Simulation summary

optB86b-vdW on r2SCAN geometries run on hexagonal tantalum mononitride (TaN) (P-6m2), Cd solute, rich limits from the elemental reference phases or the onset of spontaneous vacancy formation, neglecting secondary compound phases (remark: not checked against measurements; a structure wasn't relaxed in its final electronic state; a lower, disordered structure isn't counted; this route is in doubt) finished: equilibrium Ea for interstitial diffusion from the ground-state site, Ta-rich = 11.91 eV, equilibrium Ea for interstitial diffusion from the ground-state site, N-rich = 14.57 eV
PBEsol on r2SCAN geometries run on ZrSi2 (Cmcm), dissolved Cr, rich limits set by the pure elements or spontaneous vacancies, ignoring other compounds (remark: not checked against measurements) finished: equilibrium Ea for interstitial diffusion from the ground-state site, Zr-rich = 3.68 eV, equilibrium Ea for interstitial diffusion from the ground-state site, Si-rich = 3.68 eV
r2SCAN meta-GGA run on cubic tungsten mononitride (WN) (Pm-3m), Sc solute, rich limits from the elemental reference phases or the onset of spontaneous vacancy formation, neglecting secondary compound phases (remark: not checked against measurements; this route is in doubt) finished: equilibrium Ea for interstitial diffusion from the ground-state site, W-rich = 7.39 eV, equilibrium Ea for interstitial diffusion from the ground-state site, N-rich = 7.39 eV
r2SCAN meta-GGA run on orthorhombic titanium disilicide (TiSi2) (Cmcm), Mn solute, rich limits from the elemental reference phases or the onset of spontaneous vacancy formation, neglecting secondary compound phases (remark: not checked against measurements) finished: equilibrium Ea for interstitial diffusion from the ground-state site, Ti-rich = 4.83 eV, equilibrium Ea for interstitial diffusion from the ground-state site, Si-rich = 4.12 eV
optB86b-vdW on r2SCAN geometries run on cubic hafnium mononitride (HfN) (Fm-3m), Sb solute, rich limits from the elemental reference phases or the onset of spontaneous vacancy formation, neglecting secondary compound phases (remark: not checked against measurements) finished: equilibrium Ea for interstitial diffusion from the ground-state site, Hf-rich = 9.34 eV, equilibrium Ea for interstitial diffusion from the ground-state site, N-rich = 10.85 eV
optB86b-vdW on r2SCAN geometries run on cubic wolfram (W) (Pm-3n), Be solute (remark: the same calculation in r2SCAN missed its lab check) finished: equilibrium interstitial diffusion activation energy Q, measured from its lowest-energy site = 2.83 eV
PBEsol on r2SCAN geometries run on trigonal niobium subnitride (Nb2N) (P-31m), Os solute, rich limits from the elemental reference phases or the onset of spontaneous vacancy formation, neglecting secondary compound phases (remark: not checked against measurements) finished: equilibrium Ea for interstitial diffusion from the ground-state site, Nb-rich = 4.90 eV, equilibrium Ea for interstitial diffusion from the ground-state site, N-rich = 6.50 eV
r2SCAN meta-GGA run on Mo2C (Pbcn), dissolved Cd, rich limits set by the pure elements or spontaneous vacancies, ignoring other compounds (remark: not checked against measurements) finished: equilibrium Ea for interstitial diffusion from the ground-state site, Mo-rich = 5.45 eV, equilibrium Ea for interstitial diffusion from the ground-state site, C-rich = 5.70 eV
optB86b-vdW on r2SCAN geometries run on WSi2 (I4/mmm), dissolved V, rich limits set by the pure elements or spontaneous vacancies, ignoring other compounds (remark: not checked against measurements; may not be converged with the cell's size; this route is in doubt) finished: equilibrium Ea for interstitial diffusion from the ground-state site, W-rich = 7.57 eV, equilibrium Ea for interstitial diffusion from the ground-state site, Si-rich = 8.50 eV